GGA-PBEsol gives the band of the Si-O stretch of OH bonded to Si (mixed with the motion of the slab's own bonds; one mode per cell) at the reacting site after the step O-HfCl3* + H2Se → O-HfCl2(SeH)* + HCl (earlier: HfCl4 binds at O-H and loses Cl as HCl) on hydroxylated α-cristobalite SiO₂(101) (single silanols, 4.9 OH/nm²) (slab model with a cell area of 1.6 nm²) (remark: such values missed their lab check in r2SCAN+rVV10; the product may have lower forms) an ω_harm of 931 cm⁻¹.